Simulation summary

r²SCAN predicts that an O atom (bonded to 1 In and 3 Zn; 3.09 Å from the defect) at an O vacancy holding one H (charge +1; as H on metal; the missing O was bonded to 4 In; nearest metals In at 2.1 Å, In at 2.2 Å, In at 2.8 Å, Zn at 3.2 Å and In at 3.2 Å) in amorphous In-Zn oxide (In:Zn = 1:1) (remark: not checked against measurements; a learned potential made the glass; includes a lasting rearrangement of the glass; without the cell's charged background, about 0.2 eV higher per unit of positive charge; with the core hole its sign may differ) has an initial-state O 1s binding-energy shift (relative to its element's mean in the defect-free film) of -0.01 eV and an initial-state O 1s binding-energy shift (relative to the same atom without the defect) of -0.13 eV. r2SCAN+rVV10 gives N2O on an unsupported h-BN monolayer (molecular adsorption, coverage 0.74 nm⁻²) (remark: not checked against measurements) an adsorption energy (negative if bound) of -0.18 eV. PBEsol gives substitutional Fe on the Ir site at the 1/2⟨110⟩ edge dislocation in Ir [Fm-3m, no. 225] (slip vector 1/2⟨110⟩ on (111), line sense along ⟨112⟩, one defect per 9.4 Å of dislocation length) a distance from Fe to its nearest atom (in the bulk) of 2.68 Å, a Löwdin charge of Fe (in the bulk) of 0.45 e and a Hirshfeld moment of Fe (in the bulk) of 2.30 μB. PBEsol gives LiRhAl2 [Fm-3m, no. 225] (remark: not checked against measurements) an electron-phonon coupling constant λ of 0.381, a transport electron-phonon coupling constant λ_tr of 0.397 and a logarithmic average phonon energy ω_log of 19.9 meV. r2SCAN+rVV10 predicts that the reaction Si-O + NH3 → Si-NH2 + H-O of one molecule with one Si-O bond in amorphous SiOCN with 11 at.% H (Si40O40N18C10H14 model) (at one 1.68 Å bond picked for a low transition state, with the attacked Si bonded to 2 O, 1 N and 1 C, and the leaving O to 2 Si at an angle of 153° to the bond, at the transition state) (remark: the glass is a bond-switching model; the highest of 2 saddles) has a Bader charge of the attacked Si of 3.03 e, a Bader charge of the leaving O of -1.57 e, a Bader charge of the molecule's N of -1.44 e and a Bader charge of the transferred H of 0.51 e. r2SCAN+rVV10//rev-vdW-DF2 gives Zn(N(CH3)2) adsorbed on Mo(110) (remark: the same calculation in rev-vdW-DF2 missed its lab check) a formation energy (against Zn(s), CH4(g), NH3(g) and H2(g)) of 0.93 eV. HSE06 on r2SCAN geometries gives an O atom (bonded to 2 In and 1 Zn; 3.52 Å from the defect) at an O vacancy (charge +2; the missing O was bonded to 1 In and 3 Zn; nearest metals Zn at 2.2 Å, In at 2.3 Å, Zn at 2.5 Å, Zn at 2.5 Å and Zn at 3.4 Å) in amorphous InGaZnO_x (In/Ga/Zn molar ratio 3/1/2) (remark: such values missed their lab check; a learned potential made the glass) a quadrupole coupling C_Q of ¹⁷O of 5.69 MHz. ωB97X-D3(BJ) gives gaseous WF4Cl2 (name: dichlorotetrafluorotungsten) a zero-point energy of 0.341 eV, a lowest harmonic wavenumber of 99 cm-1 and a highest harmonic wavenumber of 739 cm-1. ωB97M-V//r2SCAN+rVV10 predicts that H2S on the bare Ge(111) (2×2) adatom–rest-atom surface (molecular adsorption, coverage 0.60 nm⁻²) (remark: the same calculation in r2SCAN+rVV10 missed its lab check; at best metastable, as a reacted form is lower in r2SCAN+rVV10) has an adsorption energy (negative if bound) of -0.36 eV. PBE0-D3(BJ)/SMD//B3LYP-D4 predicts that the aqueous cleavage of the Ti-N bond of Ti(OH)3-NH2 (a cluster model of the oxidised surface of a nitride of Ti) by F⁻ (3 further explicit waters, etchant at 1 mol/L, a path on which the metal first binds the new group) (remark: this method missed its lab check; includes the metal's uptake of water; the metal may hold too few waters) has a Gibbs energy of the reactant complex relative to the separated reactants (25 °C) of 6.0 kJ/mol, a Gibbs energy of the first transition state relative to the separated reactants (Ti-F forms, 25 °C) of 25.5 kJ/mol, a Gibbs energy of the intermediate relative to the separated reactants (with the bond whole and a new group other than water on the metal, 25 °C) of -20.2 kJ/mol, a Gibbs energy of the second transition state relative to the separated reactants (Ti-N breaks, 25 °C) of -0.5 kJ/mol and a Gibbs energy of the product complex relative to the separated reactants (25 °C) of -14.9 kJ/mol. rev-vdW-DF2 gives the band of the rock of CH3 bonded to N (mixed with the rock of CH3 bonded to C; the 2nd highest in wavenumber of 3 such; 5 modes per cell) at the reacting site after the step N-H* + Hf(NEtMe)4 → N-Hf(NEtMe)3* + HNEtMe on AlN(10-10), with one NH2 on each top Al and one H on each top N (0.9 nm² cell) (remark: not checked against measurements; the product may have lower forms) an infrared intensity (per cell, field normal to the surface) of 6.6 km/mol. ωB97M-V//ωB97X-D3(BJ) predicts that the gas-phase ion-pair formation e⁻ + Rh(hfac)(C2H4)2 → Rh(hfac)(C2H4)⁻ + C2H4⁺ + e⁻ (hfac: hexafluoroacetylacetonato) (remark: not checked against measurements) has a thermochemical threshold energy at 0 K of 10.09 eV. PBEsol ΔSCF on r2SCAN+rVV10 geometries predicts that a surface W atom (bonded to 10 W, and to O of the adsorbate; 0.1 Å above the adsorbate-free surface's top heavy atom; one of 4 alike) beside reacted MeSO3H (split into CH3O2S (on W) and OH (on W)) on pristine W(110) (adsorbed at an areal density of 0.88/nm²) (remark: its lab check passed, but had no case like this; other products may be lower) has a core-level W 4f7/2 binding energy (from the Fermi level, calibrated to one measured line) of 31.39 eV and a core-level W 4f7/2 binding-energy shift (relative to the substrate's own line) of 0.00 eV. ωB97M-V//r2SCAN+rVV10 predicts that bis(N,N'-diisopropylacetamidinato)magnesium adsorbed on hydroxylated α-Al2O3(0001), with 15.3 bridging OH per nm² (coverage 0.73 per nm², intact) (remark: not checked against measurements) has an adsorption energy (negative if bound) of -1.86 eV. HSE06 on r2SCAN geometries gives an O atom (bonded to 2 In, 1 Ga and 1 Zn; 2.66 Å from the defect) at interstitial H (charge +1; as a hydroxyl; nearest metals Zn at 2.4 Å, Zn at 2.4 Å, In at 2.6 Å, Zn at 2.7 Å and In at 2.9 Å) in amorphous InGaZnO4 quenched at 3 K/ps (remark: such values missed their lab check; a learned potential made the glass) a quadrupole coupling C_Q of ¹⁷O of -2.70 MHz. scalar-relativistic CCSD(T) gives an isolated pair of neutral K and Lu atoms (lowest electronic state found, spin-unrestricted) (remark: unlike r2SCAN's) a net number of unpaired spins (1.1 Å apart) of 2, a net number of unpaired spins (1.2 Å apart) of 2, a net number of unpaired spins (1.3 Å apart) of 2 and a net number of unpaired spins (1.4 Å apart) of 2. ωB97X-D3(BJ) predicts that the gas-phase reaction Hf(N(CH3)2)3Cp + SiH3OH → Hf(N(CH3)2)2(OSiH3)Cp + HN(CH3)2 (second reactant: a molecular model of a lone silanol, in its smallest model; surface modeled: silica) has a Hf-N distance (reacting bond in the first reactant) of 2.05 Å, a Hf-N Mayer bond order (reacting bond in the first reactant) of 1.04, a Hirshfeld charge on the Hf in the first reactant of 0.63 e, a H-O distance (reacting bond in the second reactant) of 0.96 Å and a H-O Mayer bond order (reacting bond in the second reactant) of 0.94. r²SCAN gives an O atom (bonded to 1 In, 1 Ga and 1 Zn; 3.61 Å from the defect) at an O vacancy holding two H (charge 0; as two H on metals; the missing O was bonded to 3 In; nearest metals In at 2.1 Å, In at 2.1 Å, In at 2.1 Å, Ga at 3.2 Å and Zn at 3.7 Å) in amorphous InGaZnO_x (In/Ga/Zn molar ratio 1/2/1) (remark: not checked against measurements; a learned potential made the glass; with the core hole its sign may differ) an initial-state O 1s binding-energy shift (relative to its element's mean in the defect-free film) of -0.09 eV and an initial-state O 1s binding-energy shift (relative to the same atom without the defect) of -0.18 eV. transition-state theory on rev-vdW-DF2//r2SCAN+rVV10 predicts that the reaction C5H13O2Si* → C3H7* + C2H6O2Si* at a full inhibitor layer of trimethoxy(propyl)silane (bound by Si(nPr)(OMe)3 → SiC5H13O2* + CH3O*; 1.7 per nm²) on TiN (100), bare (in-plane cell area 1.78 nm²) (remark: r2SCAN+rVV10 missed its lab check on layers' densities and losses; an unconfirmed saddle; the saddle may be that of another motion; with estimated vibrations) has a Arrhenius activation energy of the forward reaction (250 °C) of 1.61 eV, a log10 of the rate constant of the forward reaction in s⁻¹ (250 °C) of -2.0 and a log10 of the forward rate per site in s⁻¹, ignoring the reverse reaction (250 °C) of -2.0. LAK gives CaPb3 [Pm-3m] (r2SCAN structure) (remark: the lattice has imaginary phonons at 295 K in one or more functionals) a mean Fermi velocity of 9.91 ×10⁵ m/s. DD-RSH-CAM gives a H(O) center in baddeleyite (ZrO2) (at the 4e position, surrounded by 3 zirconium and 1 oxygen atoms averaging 2.21 Å away) (remark: this method missed its lab check) a transition level above valence band (+1/0) of 5.60 eV, a transition level below conduction band (+1/0) of 0.69 eV, a transition level above valence band (0/-1) of 5.84 eV and a transition level below conduction band (0/-1) of 0.44 eV. ωB97X-D3(BJ) predicts that the product complex of the gas-phase ligand exchange MoH2Cp2 + BCl3 → MoHCp2Cl + BHCl2 (singlet state) has a B-H distance (bond that the reaction forms) of 1.19 Å and a B-H Mayer bond order (bond that the reaction forms) of 0.96. PBEsol + transition-state theory with r2SCAN vibrations predicts that an Al(i) center in RhAl [Pm-3m, no. 221] (remark: the same calculation in r2SCAN missed its lab check on diffusion in compounds; a lower path may exist) has a log10 of the defect's own diffusion coefficient in cm²/s at 300 °C of -4.7. scalar-relativistic ωB97M-V predicts that a pair of neutral C and Te atoms in vacuum (lowest-energy electronic solution found, classical scattering integral over the repulsive part of the pair potential, energy as ECM) (remark: not checked against measurements) has a momentum-transfer cross section (at 100 eV) of 2.99 Å², a momentum-transfer cross section (at 300 eV) of 1.68 Å², a momentum-transfer cross section (at 1000 eV) of 0.791 Å² and a momentum-transfer cross section (at 3000 eV) of 0.341 Å². ωB97X-D3(BJ) predicts that gaseous Mo(acac)2⁺ (quartet, cation of: bis(acetylacetonato)molybdenum) has a Hirshfeld charge on the Mo atom of 0.81 e, a Hirshfeld charge on each acetylacetonato ligand of 0.10 e, a Hirshfeld spin population on the Mo atom of 2.58 and a Hirshfeld spin population on each acetylacetonato ligand of 0.21. transition-state theory on r2SCAN+rVV10 predicts that the reaction [C5H7O2]* + Hf(OtBu)4 → OtBu* + [C5H7O2]Hf(OtBu)3* (Hf(OtBu)4 = tetrakis(tert-butoxo)hafnium) at a full inhibitor layer of acetylacetone (enol) (bound by Hacac + OH* → C5H7O2* + H2O; 3.3 per nm²) on amorphous HfO2 with 6.7 OH per nm² (1.19 nm² cell, gas at 10 Pa) (remark: not checked against measurements; a higher saddle may lie on the way; an unconfirmed saddle; one patch of a glass that a learned potential made; with estimated vibrations) has a log10 of the reaction probability per collision (250 °C) of -35.9. r2SCAN+rVV10//rev-vdW-DF2 gives the reaction Al(C2H5)2(CH3)* → Al(C2H5)(CH3)* + C2H5* on Al-terminated Al3Ta(110) (remark: the same calculation in rev-vdW-DF2 missed its lab check) an activation barrier from the adsorbed reactant of 0.31 eV and an energy of the transition state relative to the gas-phase reactant of -1.24 eV. r2SCAN+rVV10 gives the etch step (*GeH)(*Si)2SiF + HF(g) + H2O(g) → (*GeH)(*Si)SiF2 + *SiH + H2O(g) (HF breaking the Si-Si back bond, with H2O as the proton's relay) on Si0.5Ge0.5(100)-(2×1), with one H on each dimer atom (at the Si that starts bonded to F at 1.62, Si at 2.35, Si at 2.36 and Ge at 2.46 Å, whose 2.36 Å bond breaks, 1.22 nm² cell) (remark: one random arrangement of the alloy) a zero-point correction to the activation barrier (from the adsorbed state) of -0.05 eV, a zero-point correction to the transition-state energy (relative to the separated reactants) of 0.11 eV, a zero-point correction to the co-adsorption energy of both molecules before reaction of 0.16 eV and a zero-point correction to the reaction energy (from the separated reactants to the separated products) of 0.03 eV. RPBE//r2SCAN+rVV10 predicts that the reaction HBr(g) → HBr(surface, split or whole) on otherwise bare anatase TiO2(101) slab carrying 0.9 adsorbed HBr per nm² (1.16 nm² slab cell) (remark: not checked against measurements) has a mean reaction energy (from zero up to this coverage) of -0.43 eV. ωB97M-V//ωB97X-D3(BJ) predicts that the gas-phase dissociative ionization e⁻ + AlBr3(NCMe) → AlBr3⁺ + MeCN + 2 e⁻ (NCMe: acetonitrile) (remark: not checked against measurements) has a thermochemical threshold energy at 0 K of 11.61 eV. RPBE predicts that the Σ7 (41-50)[0001] symmetric tilt grain boundary in hcp Zr (remark: not checked against measurements; a lower structure may exist; the work of separation may be too high; may not be converged; the cut leaves faces that lie above the crystal's plain ones; may depend on the cell's size; the boundary is a wide layer) has a work of separation of 2.92 J/m². rev-vdW-DF2 gives a single Cu adatom on graphene (remark: the same calculation in r2SCAN+rVV10 missed its lab check on barriers) a hopping diffusion barrier in the easiest direction of 0.007 eV.